Calculated properties

PBEsol gives a (001)-oriented slab of MgZnO2 (about 12 Å thick ({110} on the underlying cubic axes), with Cd for the outermost Zn) a mean nearest-neighbour distance of 2.102 Å, a height difference Δz between the highest and lowest atoms of 10.88 Å and a nearest-neighbour distance from a substitution site to the rest of the slab of 2.131 Å. r2SCAN+D3(BJ)-ATM predicts that the (110) surface of Mg2Zr2Ti (space group I4/mmm) (4.3 Å film) has a density of states within about 0.2 eV of the Fermi energy of 1.167 states/eV per atom. r2SCAN+SOC predicts that the rhombohedral NbMo6(10-10) surface (space group R-3, No. 148) (3.4 Å film) has a work function Φ of 4.38 eV. PBEsol gives BaSrPBr (space group R3m) (remark: doubtful) an average ε∞ of 5.869 and a directionally averaged long-wavelength refractive index of 2.423. vdW-DF-cx predicts that rhombohedral MgNi4O8 (space group R-3m, No. 166) has a largest atomic spin magnetic moment of 1.490 μB. CAM-B3LYP gives KAg2SbSe4 (space group I-42m) a calculated energy gap between occupied and unoccupied states of 3.310 eV. r2SCAN predicts that a neutral missing calcium atom (next to 1 As, 3 Br and 2 P) in monoclinic Ca4PAsBr2 (space group P2/m, No. 10) (32-atom cell) has a net spin magnetisation per cell of 2 μB and a largest atomic spin magnetic moment of 0.240 μB. r2SCAN predicts that the monoclinic Cr3Rh7(100) surface (space group C2/m, No. 12) (13.2 Å film) (remark: not the ground state; doubtful: a reported test of magnetic order or of stability may not show what is said of it) has a magnetization M of 0.61 μB/atom. PET-OMat-S (machine-learned potential) predicts that Co substituting for Cu in CaNi3CuB (space group P6/mmm) (1 in 6) has a substitutional energy of 0.78 eV. PBEsol predicts that a rubidium substitutional on barium in orthorhombic BaTiO3 (space group Amm2, No. 38) (1 in 8) (remark: doubtful) has a net spin magnetisation per cell of 0.384 μB and a largest atomic spin magnetic moment of 0.024 μB. r2SCAN gives GaAl3Sb4 (space group P3m1) a unit-cell edge length a of 4.351 Å and a unit cell dimension c of 14.34 Å. HSE06 gives a chlorine substitutional on tellurium (site 2 of 2) in monoclinic LaY2In3Te6 (space group C2/m, No. 12) (1 in 18) a substitutional energy of -0.06 eV.